Simulation summary

monoclinic HgPb7I16 (C2/m, monoclinic) | rev-vdW-DF2 | theoretical energy gap 1.6 eV
(0001)-oriented trigonal CuSe surface (P-3m1, trigonal) | DFT (PBE) | work function φ 5.4 eV
6 nm film of Ga19In17N36 doped with calcium | HSE06 configuration-coordinate curves, with band edges from PBE+U shifted to HSE06 | electron capture barrier 0.256 eV
rhombohedral GaTh2As (R-3m, rhombohedral) | r2SCAN meta-GGA | crystallographic density Dx 9.02 g/cm³ | decomposition energy (negative if stable) 109 meV atom⁻¹ | cohesion energy 5.39 eV/atom | Fermi-level density of states 0.30 per eV per atom
DyCo2B2 (I4/mmm) | r2SCAN meta-GGA | V/N 12 Å³ per atom
knock-on displacement of Cd in GaAs at a strain of −2.5% | DFT (PBEsol) | Frenkel-pair formation energy EFP 3.21 eV
tetragonal Rh3Nb2Li2 (I4/mmm, tetragonal) | r²SCAN+rVV10 | B0 68 GPa | shear elastic modulus 27 GPa | modulus of elasticity in tension 71 GPa
rhombohedral Tl3LiCl6 (R-3, rhombohedral) | r²SCAN+rVV10 | ΔHf -1.3 eV/atom